Crystal & Symmetry & System & Method & Remark & EA [eV] & expt. \\
\hline
AlIn$_{2}$PAs$_{2}$ & Cm & (010) facet, 4.1 Å film & DFT (PBE) & - & 3.48 & - \\
SnSi3 & P3m1 & (11-20) surface, 6.0 Å film, hydrogen-capped & DFT (PBE) & - & 2.98 & - \\
rutile zinc fluoride & - & (110) facet, 6.8 Å film & TPSS & - & 4.73 & - \\
InScSb$_{4}$Se$_{8}$Br$_{2}$ & - & free-standing 2D crystal & DFT (PBEsol) & - & 4.29 & - \\
ordered GeTe$_{0.75}$Se$_{0.25}$ & - & free-standing 2D crystal & SCAN & - & 3.53 & - \\
SnSSe & P2/m & free-standing 2D crystal, 1 layer & PBE+D3(BJ) & - & 5.28 & - \\
Ta2O5 & Pmmn & (010) surface, 13.0 Å film & DFT (PBE) & - & 4.33 & Ta2O5 (phase not stated): electron affinity = 3.3 eV \\
GaIn$_{2}$AsSb$_{2}$ & Imm2 & (010) facet, 20.2 Å film & DFT (PBEsol) & doubtful: the k-points may have missed a band edge, or a crossing of bands & 4.51 & - \\